Calculations on gaseous AlMe2(SiH3) (name: dimethyl(silyl)aluminium) with binary-encounter-Bethe (BEB) theory on G0W0 levels//ωB97X-D3(BJ) (remark: not checked against measurements) yield an electron energy at the ionization cross section maximum of 61 eV. Calculations on a free-standing 2H-MoSe2 monolayer containing Cl_Se next to V_Se in the opposite Se sublayer with r2SCAN+rVV10 (remark: a lower bound, as the guest's own compounds aren't counted; not checked against measurements) yield a formation energy at q = 0 under molybdenum-rich conditions with Cl2 gas as the chlorine source of 0.81 eV and a formation energy at q = 0 under selenium-rich conditions with Cl2 gas as the chlorine source of 2.85 eV. With LDA, we obtain for a (110) superlattice of perovskite SrTiO3 and SrHfO3 (1 and 3 cation planes in turn, stress-free, space group P21, pseudocubic axes a ≤ b) (remark: the same calculation in PBEsol on the r2SCAN+rVV10 structure missed its lab check) an a-axis high-frequency permittivity ε_∞ of 4.78, a high-frequency dielectric constant along b of 4.78 and an optical permittivity ε_∞ along c of 4.64. Calculations on gaseous CFBr2 (name: dibromofluoromethyl radical) with G0W0@ωB97X-D3(BJ)//ωB97X-D3(BJ) (remark: not checked against measurements) yield a binding energy of the occupied level numbered 7 from the HOMO, degenerate sets counted once of 13.2 eV, a binding energy of the occupied level numbered 8 from the HOMO, degenerate sets counted once of 13.6 eV, a binding energy of the occupied level numbered 9 from the HOMO, degenerate sets counted once of 13.9 eV, a binding energy of the occupied level numbered 10 from the HOMO, degenerate sets counted once of 16.8 eV, a binding energy of the occupied level numbered 11 from the HOMO, degenerate sets counted once of 17.4 eV and a binding energy of the occupied level numbered 12 from the HOMO, degenerate sets counted once of 17.8 eV. With r2SCAN on r2SCAN+rVV10 geometries, we obtain for the reaction Si-O + HBr → Si-Br + H-O of one molecule with one Si-O bond in a-SiOₓ (x = 1.75, Si40O70 model) (at a typical bond of length 1.63 Å, where the Si under attack has 3 O and 1 Si neighbors and the departing O has 2 Si, at 147° to the bond) (remark: the same calculation in r2SCAN+rVV10 missed its lab check on reaction energies; the glass is a bond-switching model; the attacked bond doesn't fully break) a reaction energy relative to the gas-phase molecule and the pristine glass (negative = exothermic) of 1.53 eV. Calculations on Zn diffusion along the Σ17 (410)[001] symmetric tilt grain boundary in fcc Cu with GGA-PBEsol (remark: the same calculation in r2SCAN missed its lab check; may depend on the cell's width) yield a zinc interstitial or interstitialcy migration barrier in the [1-40] direction of 1.27 eV. Calculations on an O atom (bonded to 1 In, 1 Ga and 1 Zn; 3.43 Å from the defect) at interstitial H (charge -1; as H on metal; nearest metals Ga at 1.5 Å, In at 2.3 Å, Ga at 3.4 Å, Ga at 3.7 Å and Zn at 3.8 Å) in amorphous indium gallium zinc oxide with an atomic ratio of In:Ga:Zn = 3:2:1 with LAK on r2SCAN geometries (remark: such values missed their lab check; a learned potential made the glass; usually not the lowest form at this charge; includes a lasting rearrangement of the glass) yield a ¹⁷O quadrupole coupling constant (C_Q) of 4.70 MHz. With r²SCAN, we obtain for a Zn atom (bonded to 4 O; 3.09 Å from the defect) at interstitial H (charge +1; as a hydroxyl; nearest metals Zn at 2.2 Å, Zn at 2.3 Å, Zn at 2.5 Å, Zn at 2.8 Å and Zn at 2.9 Å) in amorphous In-Zn oxide (In:Zn = 1:5) (remark: not checked against measurements; a learned potential made the glass; without the cell's charged background, about 0.2 eV higher per unit of positive charge; with the core hole its sign may differ) a Zn 1s binding energy shift in the initial-state approximation, relative to the Zn mean in the pristine film of -0.20 eV and an initial-state Zn 1s core-level binding energy shift relative to the same atom in the defect-free structure of -0.08 eV. With r2SCAN+rVV10, we obtain for a short-circuited TiN(111)/Hf0.5Zr0.5O2(001)/TiN(111) capacitor with a polar Pca2_1 film and Ti-terminated electrodes (8 cation planes thick, ordered alloy, rock-salt TiN strained to fit the film, abrupt single-domain model, polarization counted from cubic fluorite, with Y in place of all the outermost cations and 1/2 O removed for each outermost cation at its top interface, polarized toward the top interface, at the interface that the polarization points away from) (remark: not checked against measurements) a number of contacts per unit area between film O and electrode Ti atoms of 22.7 per nm², a shortest distance from a film oxygen atom to an electrode titanium atom of 2.07 Å, a mean separation of film O and electrode Ti atoms in contact across the interface of 2.16 Å, a number of contacts per unit area between film Zr and electrode Ti atoms of 13.9 per nm², a shortest distance from a film zirconium atom to an electrode titanium atom of 2.90 Å and a mean separation of film Zr and electrode Ti atoms in contact across the interface of 3.46 Å. With GGA-PBEsol, we obtain for randomly placed Zn atoms on Al sites in Al3Sc (Pm-3m) (Al-site fraction 4%, overall site fraction 2.9/100) a closest Zn···Zn contact of 2.86 Å, a d_min(Zn–Sc) of 2.87 Å, a d_min(Zn–Al) of 2.83 Å, a closest Sc···Sc contact of 4.04 Å, a d_min(Sc–Al) of 2.86 Å and a closest Al···Al contact of 2.84 Å. With transition-state theory on rev-vdW-DF2//r2SCAN+rVV10, we obtain for the reaction GeH3Cl(g) → GeH3* + Cl* (dissociative adsorption) at the two atoms of one dimer (bare Ge and bare Ge) on Ge(001)-(2×1) with all other surface sites capped by H (cell cross-section 2.56 nm² parallel to the surface) (remark: r2SCAN+rVV10 missed its lab check on barriers) a log rate (base 10, s⁻¹ per free site) with the gas at 1 Torr as the initial state, at 300 °C of 1.7, a log rate (base 10, s⁻¹ per free site) with the gas at 1 Torr as the initial state, at 400 °C of 1.7, a log rate (base 10, s⁻¹ per free site) with the gas at 1 Torr as the initial state, at 500 °C of 1.8, a log10 of the rate constant in s⁻¹ from the adsorbed state at 300 °C of 8.1, a log10 of the rate constant in s⁻¹ from the adsorbed state at 400 °C of 8.8 and a log10 of the rate constant in s⁻¹ from the adsorbed state at 500 °C of 9.2. With BEEF-vdW on rev-vdW-DF2 geometries, we obtain for an ordered monolayer of the carboxylic acid C13H23F3O2 (R-COOH → RCOO* + ½ H2, R = 12,12,12-trifluorododecyl) on pristine NiAl(110) (areal density 4.33 nm⁻², 1-molecule supercell) (remark: this kind of calculation missed its lab check; such changes were mostly too negative) a work function shift relative to the uncoated surface of -0.33 eV. Calculations on the cleavage of the Si–O bond by H3PO4 in water for the Si(OH)F2-OSiH3 cluster model of SiO2 (1 explicit waters beyond the reactants, c(etchant) = 1 mol/L, associative) with ωB97M-V/SMD//B3LYP-D4 (remark: this method missed its lab check) yield a ΔE_elec of the reactant complex vs. separated reactants of -43.1 kJ/mol, an electronic energy of the first transition state (Si-O bond formation) relative to the separated reactants of -34.9 kJ/mol, an electronic energy ΔE of the first intermediate (an adduct) with the separated reactants as zero of -42.8 kJ/mol, a ΔE(TS2, H transfer) relative to separated reactants of -13.2 kJ/mol, an electronic energy change on forming the second intermediate (an adduct) from the isolated reactants of -17.6 kJ/mol and an electronic energy of TS3 (Si-O bond cleavage) relative to the separated reactants of -12.6 kJ/mol. Calculations on a single Si adatom on Ir(110) with transition-state theory on RPBE with PBEsol's prefactor (remark: the same calculation in r2SCAN+rVV10 missed its lab check on barriers) yield a per-path rate constant for hopping in the lowest-barrier direction at 25 °C of 3.4e+07 s⁻¹, a per-path rate constant for hopping in the lowest-barrier direction at 100 °C of 3.2e+08 s⁻¹, a per-path rate constant for hopping in the lowest-barrier direction at 250 °C of 4.2e+09 s⁻¹ and a per-path rate constant for hopping in the lowest-barrier direction at 400 °C of 1.7e+10 s⁻¹. Calculations on a Si dangling-bond site (neighbours: two O, one Ge) near the SiO2-on-Ge(001) interface (1.1 Å into the amorphous SiO2 from interface 2, total charge 0, reaction: Si• + HCl → Si-Cl + H) with r²SCAN (remark: one path at one site in one model; the products have a lower arrangement; only H's modes are counted, with one too many at the saddle; not checked against measurements) yield a zero-point energy of the transition state minus that of the reactant state, with hydrogen of 0.032 eV, a zero-point energy contribution to the forward reaction barrier for deuterium of 0.023 eV, a ΔZPE‡_rev (H) of 0.061 eV, a change in reverse barrier height due to zero-point energy, D case of 0.043 eV, a reaction ZPE change, products minus reactants, with ¹H of -0.028 eV and a zero-point energy contribution to ΔE of reaction, with deuterium of -0.020 eV. With HSE06-D3(BJ)//r2SCAN+rVV10, we obtain for the etch step *GaCl + HCl(g) → *GaCl-Cl + H (on 1 Sb) (HCl splitting its H-Cl bond; once the site has reacted with 1 HCl) on pristine GaSb(110) (computational cell spanning 1.58 nm² in the surface plane) (remark: not checked against measurements; a higher saddle may lie on the way; other bonds change too; the product isn't quite the equation's; the saddle covers only a later part of the step; the saddle covers only part of the step) a reverse activation energy of 0.63 eV.